Relaxed structures from a DFT study of interstitial H in amorphous Ga-Zn oxide (Ga:Zn = 1:1)

They can include metastable forms and reference structures, such as a clean host or a free molecule. Learned potentials proposed many of the starting structures, and made any amorphous part.

A periodic cell (Ga36HO90Zn36, charge +1), relaxed in r2SCAN:
163
Lattice="12.6413 0 0 0 12.6413 0 0 0 12.6413" pbc="T T T"
O 3.583 0.108 0.035
Zn 2.552 6.275 0.047
O 7.941 12.113 0.159
Ga 10.378 2.773 0.271
O 11.411 4.32 0.495
O 5.678 9.806 0.492
Zn 8.702 7.695 0.641
Zn 12.358 12.406 0.633
O 3.973 2.693 0.697
Ga 11.403 9.137 0.749
O 9.043 5.728 0.806
Ga 4.238 10.924 1.01
O 10.929 10.993 1.09
O 6.55 4.45 1.189
Zn 7.637 1.042 1.279
O 2.31 7.624 1.343
Zn 2.731 1.254 1.453
Zn 7.316 10.854 1.532
O 9.154 2.763 1.679
O 11.454 7.557 1.723
O 1.279 12.403 1.704
Ga 5.454 3.067 1.753
Ga 11.078 5.747 1.753
Zn 6.297 8.297 1.76
O 8.131 9.057 1.887
Ga 8.226 4.466 2.097
O 5.551 11.696 2.177
O 0.172 5.509 2.52
O 0.347 9.505 2.556
O 3.262 10.284 2.56
O 6.685 1.969 2.658
O 1.508 2.375 2.734
Zn 0.756 7.395 2.664
Ga 10.28 11.69 2.746
O 8.475 12.058 2.731
O 11.263 0.603 2.802
Ga 1.562 10.902 2.753
Zn 3.442 8.302 2.861
O 9.951 5.057 3.068
O 3.659 0.958 3.159
O 5.267 7.791 3.21
H 12.23 9.649 3.177
Zn 0.443 0.828 3.317
Zn 10.297 2.221 3.26
Ga 0.708 3.965 3.269
O 4.636 3.56 3.436
Zn 9.007 9.152 3.644
O 7.332 4.886 3.678
Ga 4.807 12.333 3.701
O 10.646 10.321 3.87
Ga 3.09 2.595 3.983
O 11.82 3.243 4.097
O 2.262 7.437 4.202
Zn 7.558 11.476 4.348
O 1.026 11.784 4.333
Ga 7.191 1.865 4.4
O 2.173 4.287 4.365
O 7.236 9.634 4.446
O 9.651 7.597 4.478
O 9.009 1.642 4.588
Ga 5.795 4.439 4.611
Ga 10.923 4.749 4.657
Zn 8.547 6.015 4.655
Ga 6.12 8.255 4.802
O 6.247 0.266 4.872
Ga 2.918 5.857 4.951
O 11.903 6.154 5.331
O 3.982 11.634 5.318
O 2.52 1.624 5.464
O 4.68 5.604 5.469
O 12.566 8.912 5.482
Zn 11.757 10.775 5.458
Ga 2.287 12.434 5.514
Ga 11.034 7.843 5.603
O 6.569 3.06 5.665
O 7.162 6.955 5.682
O 9.488 4.562 5.799
O 8.732 11.618 5.836
Ga 9.643 0.569 5.948
Zn 1.663 8.288 6.034
O 11.375 0.004 6.15
O 4.927 8.377 6.171
Zn 5.34 0.045 6.56
O 2.136 6.205 6.617
Zn 4.231 10.03 6.638
O 10.573 9.54 6.818
Zn 0.232 6.003 6.998
Zn 5.333 6.674 7.073
Ga 8.951 10.389 7.135
Ga 8.122 7.39 7.228
O 2.459 9.616 7.19
O 1.519 12.358 7.174
Zn 7.712 2.922 7.253
O 9.913 6.958 7.258
O 8.802 1.369 7.371
Zn 2.635 2.026 7.352
Ga 10.107 5.13 7.443
Zn 12.429 0.826 7.5
O 3.64 3.648 7.605
O 7.731 9.116 7.641
O 11.81 4.547 7.758
O 4.39 0.99 7.927
Ga 2.929 5.23 8.018
O 5.342 11.076 7.963
O 0.184 7.592 8.148
O 0.929 2.162 8.212
O 6.986 6.344 8.245
Ga 11.718 9.036 8.206
Ga 1.728 10.887 8.254
O 9.042 4.137 8.576
O 4.194 6.359 8.658
O 9.031 11.346 8.667
Ga 9.27 0.481 8.932
Zn 4.799 2.794 8.877
O 6.649 3.228 8.903
Ga 0.357 3.704 8.918
Zn 6.356 9.64 8.89
O 0.081 10.464 8.879
O 10.961 1.313 9.088
Ga 7.405 4.912 9.228
O 1.536 5.089 9.217
Ga 4.466 12.238 9.154
Zn 10.295 3.11 9.721
O 10.66 8.833 9.683
O 2.81 11.567 9.661
Zn 0.939 6.95 9.805
O 5.268 8.511 10.182
Zn 9.346 10.159 10.237
O 8.223 0.933 10.324
Ga 4.075 7.111 10.309
O 9.418 6.224 10.431
O 12.096 3.469 10.51
O 4.009 2.487 10.611
O 7.401 10.092 10.628
Zn 11.799 0.671 10.671
O 5.355 12.594 10.677
Zn 12.248 10.521 10.759
O 10.623 11.569 10.838
Zn 7.378 2.566 10.942
Ga 10.681 7.441 10.87
O 2.387 7.572 10.916
O 7.157 4.744 11.048
Zn 7.17 12.088 11.009
O 12.232 6.474 11.176
O 9.343 3.318 11.465
Ga 2.42 11.81 11.492
O 0.646 12.292 11.455
Ga 6.297 8.959 11.622
Zn 3.305 3.833 11.731
Ga 8.867 5.113 11.71
O 4.252 5.78 11.688
Ga 12.599 4.748 11.757
Ga 4.78 1.374 11.885
O 10.016 8.566 12.216
O 0.093 9.355 12.158
O 1.677 4.629 12.319
Zn 6.01 5.627 12.427
Zn 1.881 8.797 12.436
O 3.001 10.32 12.365
Zn 9.771 12.102 12.426
O 11.07 1.131 12.522
O 6.427 1.91 12.521
O 6.805 7.446 12.6

A periodic cell (Ga36HO90Zn36, charge +1), relaxed in HSE06:
163
Lattice="12.6413 0 0 0 12.6413 0 0 0 12.6413" pbc="T T T"
O 3.578 0.116 0.026
Zn 2.56 6.278 0.029
O 7.948 12.121 0.165
Ga 10.38 2.78 0.272
O 11.41 4.327 0.489
O 5.677 9.809 0.493
Zn 8.699 7.694 0.628
Zn 12.367 12.388 0.62
O 3.981 2.695 0.705
Ga 11.407 9.131 0.738
O 9.037 5.723 0.801
Ga 4.237 10.917 1.016
O 10.935 10.986 1.093
O 6.547 4.445 1.189
Zn 7.613 1.055 1.262
O 2.313 7.62 1.335
Zn 2.737 1.252 1.456
Zn 7.322 10.858 1.535
O 9.161 2.775 1.68
O 11.472 7.55 1.704
O 1.278 12.399 1.703
Ga 5.446 3.08 1.767
Ga 11.086 5.744 1.753
Zn 6.302 8.308 1.761
O 8.136 9.053 1.879
Ga 8.226 4.469 2.092
O 5.54 11.688 2.184
O 0.166 5.5 2.533
Zn 0.762 7.389 2.644
O 0.352 9.51 2.575
O 3.253 10.278 2.551
O 6.678 1.974 2.656
O 1.509 2.376 2.742
Ga 10.285 11.684 2.747
O 8.483 12.039 2.738
O 11.258 0.595 2.81
Ga 1.563 10.905 2.757
Zn 3.441 8.296 2.862
O 9.952 5.067 3.061
O 3.665 0.965 3.16
O 5.27 7.801 3.21
H 12.23 9.657 3.179
Zn 0.442 0.821 3.307
Zn 10.29 2.208 3.268
Ga 0.708 3.96 3.277
O 4.634 3.562 3.443
Zn 9.01 9.143 3.64
O 7.327 4.891 3.668
Ga 4.807 12.341 3.702
O 10.648 10.317 3.866
Ga 3.087 2.595 3.982
O 11.814 3.251 4.091
O 2.267 7.429 4.204
O 1.049 11.799 4.326
Ga 7.187 1.86 4.395
O 2.177 4.286 4.36
O 7.236 9.632 4.429
Zn 7.565 11.475 4.359
O 9.657 7.591 4.475
O 8.999 1.629 4.593
Ga 5.798 4.44 4.609
Ga 10.924 4.757 4.644
Zn 8.544 6.011 4.657
Ga 6.126 8.258 4.799
O 6.244 0.265 4.869
Ga 2.917 5.852 4.953
O 11.895 6.146 5.347
O 3.983 11.639 5.316
O 2.539 1.623 5.465
O 4.679 5.6 5.465
O 12.544 8.903 5.52
Zn 11.714 10.76 5.476
Ga 2.292 12.438 5.518
Ga 11.024 7.826 5.614
O 6.577 3.061 5.652
O 7.168 6.964 5.68
O 9.495 4.564 5.786
O 8.729 11.613 5.853
Ga 9.632 0.565 5.955
Zn 1.654 8.286 6.029
O 11.359 0.002 6.155
O 4.947 8.386 6.172
Zn 5.331 0.036 6.561
O 2.132 6.195 6.613
Zn 4.226 10.026 6.639
O 10.56 9.539 6.837
Zn 0.228 5.997 7.011
Zn 5.33 6.678 7.069
O 9.901 6.951 7.247
Ga 8.116 7.393 7.228
O 2.454 9.622 7.18
Ga 8.947 10.389 7.152
O 1.517 12.352 7.171
Zn 2.638 2.041 7.347
Zn 7.703 2.914 7.257
O 8.797 1.364 7.376
Ga 10.106 5.126 7.427
Zn 12.428 0.825 7.495
O 3.64 3.657 7.623
O 7.732 9.114 7.653
O 11.798 4.542 7.766
O 4.391 0.99 7.931
Ga 2.928 5.237 8.018
O 5.332 11.075 7.968
O 0.924 2.174 8.191
O 6.987 6.339 8.238
O 0.176 7.585 8.157
Ga 11.721 9.031 8.206
Ga 1.729 10.886 8.251
O 9.043 4.145 8.567
O 4.182 6.373 8.655
O 9.031 11.35 8.675
Ga 9.27 0.482 8.934
Zn 4.8 2.792 8.884
O 6.65 3.24 8.903
Ga 0.356 3.703 8.913
Zn 6.357 9.647 8.9
O 0.093 10.447 8.878
O 10.957 1.311 9.094
Ga 7.415 4.917 9.226
O 1.528 5.091 9.199
Ga 4.462 12.241 9.152
Zn 10.3 3.118 9.714
O 10.665 8.831 9.685
O 2.809 11.568 9.657
Zn 0.942 6.944 9.811
O 5.27 8.508 10.192
Zn 9.349 10.159 10.236
O 8.223 0.934 10.318
Ga 4.079 7.112 10.309
O 9.42 6.223 10.438
O 12.104 3.472 10.505
O 4.008 2.49 10.618
O 7.399 10.095 10.637
Zn 11.787 0.674 10.686
O 5.348 12.594 10.672
Zn 12.247 10.524 10.754
O 10.621 11.568 10.85
Zn 7.381 2.569 10.93
Ga 10.682 7.436 10.863
O 2.395 7.57 10.918
O 7.17 4.749 11.041
Zn 7.165 12.1 11.018
O 12.227 6.468 11.17
O 0.652 12.291 11.447
O 9.354 3.32 11.464
Ga 2.425 11.816 11.487
Ga 6.295 8.963 11.626
Zn 3.312 3.831 11.748
Ga 8.874 5.109 11.709
O 4.261 5.781 11.681
Ga 12.6 4.747 11.752
Ga 4.776 1.375 11.88
O 10.026 8.554 12.214
O 0.1 9.367 12.163
O 1.674 4.633 12.312
Zn 6.022 5.629 12.42
Zn 1.89 8.807 12.434
O 3.007 10.332 12.363
Zn 9.781 12.108 12.442
O 11.074 1.139 12.535
O 6.424 1.906 12.498
O 6.801 7.452 12.599

A periodic cell (Ga36HO90Zn36, charge +1), relaxed in r2SCAN:
163
Lattice="12.6413 0 0 0 12.6413 0 0 0 12.6413" pbc="T T T"
Zn 2.659 6.25 0.026
O 7.962 12.007 0.139
Ga 10.436 2.843 0.355
O 5.591 9.763 0.427
Zn 8.882 7.726 0.511
O 3.903 2.605 0.578
O 11.457 4.385 0.605
Zn 12.34 12.54 0.624
O 8.944 5.584 0.944
Ga 11.55 9.205 0.974
Ga 4.148 10.871 0.961
O 6.43 4.369 1.11
O 11.061 11.093 1.244
Zn 7.71 0.949 1.267
O 2.363 7.588 1.312
Zn 2.681 1.207 1.4
O 10.876 7.519 1.449
Zn 7.179 10.815 1.516
Ga 5.383 2.947 1.649
O 9.133 2.729 1.695
Zn 6.3 8.192 1.665
O 1.226 12.386 1.745
O 8.08 9.053 1.81
Ga 10.938 5.748 1.868
Ga 8.07 4.36 2.05
O 5.462 11.641 2.143
O 0.251 9.332 2.376
O 6.668 1.926 2.574
O 0.085 5.666 2.604
O 3.173 10.288 2.553
O 1.439 2.433 2.711
Ga 1.4 10.772 2.682
O 8.445 12.026 2.73
Zn 0.89 7.433 2.754
Zn 3.483 8.334 2.818
Ga 10.252 11.811 2.778
O 11.218 0.675 3.019
O 3.602 0.948 3.112
O 5.289 7.786 3.17
Zn 0.444 0.837 3.321
Zn 10.273 2.339 3.295
O 4.552 3.527 3.317
Ga 0.653 4.057 3.279
O 9.917 4.998 3.255
Zn 8.884 9.018 3.542
H 11.401 9.84 3.458
O 7.267 4.912 3.621
Ga 4.693 12.268 3.656
Ga 3.01 2.589 3.929
O 10.661 10.333 3.888
O 11.829 3.278 4.179
O 2.325 7.473 4.21
Ga 7.12 1.78 4.312
O 2.154 4.327 4.343
O 0.933 11.671 4.319
O 7.231 9.608 4.437
Zn 7.516 11.444 4.355
Ga 5.718 4.394 4.488
O 9.687 7.624 4.47
O 8.949 1.702 4.568
Zn 8.538 6.025 4.554
O 6.181 0.196 4.805
Ga 10.861 4.688 4.838
Ga 6.111 8.224 4.776
Ga 2.95 5.873 4.936
O 3.907 11.609 5.291
O 2.422 1.59 5.412
O 4.714 5.613 5.408
O 11.839 6.117 5.43
O 12.572 8.895 5.425
O 6.465 3.005 5.497
Ga 2.204 12.389 5.479
Ga 11.045 7.846 5.642
Zn 11.918 10.827 5.561
O 7.215 6.964 5.664
O 8.811 11.665 5.735
Ga 9.672 0.643 5.905
O 9.391 4.528 6.034
Zn 1.643 8.271 6.077
O 11.384 0.051 6.184
O 4.961 8.362 6.173
Zn 5.284 0.036 6.504
O 2.178 6.218 6.604
Zn 4.217 10.003 6.618
Zn 7.896 3.175 6.832
O 10.657 9.648 6.85
Zn 0.299 5.959 7.005
Zn 5.413 6.649 7.056
Ga 9.024 10.503 7.1
O 1.439 12.301 7.139
O 9.967 7.065 7.241
Ga 8.163 7.486 7.19
O 2.459 9.601 7.2
O 8.86 1.553 7.28
Zn 2.632 2.023 7.307
O 3.658 3.624 7.518
Zn 12.408 0.865 7.556
Ga 10.19 5.258 7.581
O 7.803 9.223 7.592
O 11.856 4.516 7.749
O 4.39 0.995 7.887
O 5.327 11.079 7.909
Ga 2.986 5.204 7.98
O 0.208 7.589 8.109
O 0.961 2.15 8.248
O 7.064 6.513 8.299
Ga 11.722 9.014 8.259
Ga 1.722 10.872 8.262
O 6.738 3.485 8.389
O 4.267 6.313 8.621
O 8.999 11.522 8.605
Zn 4.98 2.82 8.704
Zn 6.372 9.66 8.835
Ga 9.168 0.68 8.872
O 0.114 10.411 8.941
Ga 0.397 3.699 8.957
O 9.271 4.575 8.996
O 10.904 1.389 9.138
Ga 4.476 12.241 9.118
Ga 7.425 4.966 9.156
O 1.595 5.082 9.178
O 2.812 11.583 9.633
O 10.631 8.835 9.701
Zn 10.36 3.18 9.813
Zn 0.95 6.911 9.775
O 5.281 8.53 10.122
Zn 9.323 10.216 10.059
O 8.062 1.096 10.23
Ga 4.106 7.117 10.249
O 4.232 2.57 10.502
O 12.152 3.544 10.555
O 7.396 10.13 10.565
O 5.356 12.553 10.65
Zn 11.563 0.656 10.782
Zn 12.216 10.563 10.806
O 2.415 7.559 10.855
O 10.562 11.584 10.894
O 7.228 4.723 10.99
Zn 7.208 12.153 10.993
O 12.244 6.471 11.137
Zn 7.479 2.649 11.196
O 9.383 6.815 11.233
Ga 10.935 7.811 11.216
Ga 2.363 11.782 11.449
O 0.586 12.226 11.445
O 9.399 3.394 11.555
Zn 3.334 3.825 11.602
O 4.295 5.772 11.609
Ga 6.321 8.959 11.568
Ga 4.771 1.341 11.806
Ga 12.626 4.798 11.834
Ga 8.912 5.194 11.753
O 12.573 9.079 12.029
O 1.737 4.628 12.295
O 10.01 9.17 12.329
Zn 6.047 5.63 12.364
Zn 1.804 8.706 12.376
O 2.833 10.288 12.383
Zn 9.626 11.139 12.512
O 3.549 0.06 12.606
O 11.285 1.331 12.584
O 6.403 1.817 12.571
O 6.82 7.44 12.551

A periodic cell (Ga36HO90Zn36, charge +1), relaxed in HSE06:
163
Lattice="12.6413 0 0 0 12.6413 0 0 0 12.6413" pbc="T T T"
Zn 2.66 6.251 0.004
O 7.962 11.997 0.147
Ga 10.438 2.852 0.356
O 5.592 9.759 0.433
Zn 8.892 7.723 0.51
O 3.916 2.606 0.588
O 11.455 4.393 0.596
Zn 12.34 12.534 0.616
O 8.943 5.584 0.939
Ga 11.56 9.202 0.972
Ga 4.147 10.858 0.968
O 6.436 4.364 1.109
O 11.062 11.088 1.246
Zn 7.692 0.942 1.263
O 2.36 7.581 1.301
Zn 2.687 1.203 1.401
O 10.893 7.513 1.44
Zn 7.177 10.809 1.524
O 9.144 2.744 1.7
Ga 5.385 2.955 1.659
Zn 6.311 8.192 1.665
O 1.223 12.38 1.744
O 8.087 9.046 1.807
Ga 10.945 5.748 1.866
Ga 8.075 4.366 2.049
O 5.449 11.63 2.152
O 0.247 9.336 2.381
O 3.16 10.272 2.539
O 6.663 1.922 2.574
O 0.082 5.654 2.611
O 1.438 2.433 2.718
Zn 0.895 7.423 2.739
Ga 1.398 10.771 2.683
O 8.451 12.013 2.735
Zn 3.481 8.321 2.814
Ga 10.255 11.808 2.775
O 11.218 0.669 3.012
O 3.604 0.951 3.114
O 9.919 5.014 3.25
O 5.291 7.786 3.165
Zn 0.445 0.827 3.314
Zn 10.269 2.325 3.305
O 4.556 3.524 3.323
Ga 0.653 4.05 3.285
Zn 8.882 9.021 3.546
H 11.408 9.846 3.452
O 7.264 4.917 3.612
Ga 4.699 12.281 3.66
Ga 3.009 2.588 3.925
O 10.67 10.335 3.88
O 11.821 3.288 4.176
O 2.324 7.463 4.205
Ga 7.119 1.78 4.309
O 2.158 4.325 4.334
O 0.947 11.675 4.316
O 7.216 9.614 4.411
Zn 7.523 11.448 4.368
Ga 5.721 4.398 4.483
O 9.682 7.627 4.477
O 8.942 1.684 4.573
Zn 8.535 6.019 4.565
O 6.18 0.2 4.806
Ga 10.863 4.7 4.826
Ga 6.109 8.229 4.767
Ga 2.946 5.868 4.933
O 3.909 11.615 5.287
O 2.434 1.587 5.409
O 4.708 5.607 5.401
O 11.829 6.12 5.441
O 12.559 8.894 5.449
O 6.478 3.013 5.484
Ga 2.208 12.39 5.48
Ga 11.037 7.843 5.646
Zn 11.904 10.825 5.564
O 7.213 6.979 5.659
O 8.803 11.658 5.757
Ga 9.661 0.634 5.915
O 9.395 4.533 6.019
Zn 1.64 8.272 6.072
O 11.373 0.051 6.184
O 4.967 8.371 6.163
Zn 5.278 0.025 6.508
O 2.17 6.212 6.594
Zn 4.213 10.001 6.623
Zn 7.884 3.159 6.845
O 10.652 9.646 6.864
Zn 0.291 5.963 7.017
Zn 5.406 6.657 7.047
Ga 9.026 10.498 7.117
O 1.436 12.298 7.134
O 9.953 7.061 7.237
Ga 8.155 7.487 7.189
O 2.453 9.612 7.192
O 8.856 1.542 7.287
Zn 2.631 2.035 7.3
O 3.651 3.634 7.536
Zn 12.406 0.865 7.552
Ga 10.183 5.257 7.565
O 7.803 9.221 7.599
O 11.844 4.518 7.749
O 4.388 0.994 7.89
O 5.318 11.08 7.917
Ga 2.981 5.215 7.976
O 0.204 7.59 8.118
O 0.953 2.164 8.23
O 7.06 6.501 8.285
Ga 11.727 9.014 8.261
Ga 1.722 10.876 8.261
O 6.731 3.489 8.397
O 4.25 6.332 8.613
O 9.005 11.518 8.613
Zn 4.971 2.819 8.711
Zn 6.377 9.67 8.849
Ga 9.169 0.674 8.878
Ga 0.392 3.704 8.947
O 0.121 10.405 8.939
O 9.265 4.569 8.974
O 10.896 1.389 9.148
Ga 4.47 12.248 9.12
Ga 7.429 4.966 9.153
O 1.582 5.09 9.156
O 2.81 11.589 9.63
O 10.647 8.837 9.709
Zn 10.362 3.19 9.81
Zn 0.953 6.911 9.783
O 5.288 8.524 10.132
Zn 9.328 10.21 10.064
O 8.062 1.093 10.227
Ga 4.112 7.117 10.248
O 4.231 2.566 10.512
O 12.154 3.559 10.543
O 7.397 10.127 10.577
O 5.351 12.555 10.648
Zn 11.555 0.654 10.793
Zn 12.212 10.561 10.802
O 2.426 7.556 10.86
O 10.558 11.582 10.905
O 7.24 4.728 10.984
Zn 7.203 12.16 11.004
O 12.253 6.478 11.149
Zn 7.487 2.648 11.195
O 9.4 6.805 11.232
Ga 10.941 7.808 11.219
Ga 2.366 11.789 11.447
O 0.59 12.22 11.443
O 9.404 3.399 11.556
Zn 3.341 3.82 11.622
O 4.304 5.772 11.603
Ga 6.322 8.958 11.575
Ga 4.771 1.34 11.808
Ga 12.627 4.799 11.83
Ga 8.915 5.194 11.756
O 12.582 9.088 12.035
O 1.734 4.628 12.287
O 10.022 9.162 12.329
Zn 6.057 5.628 12.359
Zn 1.815 8.718 12.374
O 2.848 10.298 12.373
O 6.823 7.441 12.548
Zn 9.628 11.13 12.522
O 3.542 0.071 12.598
O 11.3 1.349 12.589
O 6.406 1.81 12.561
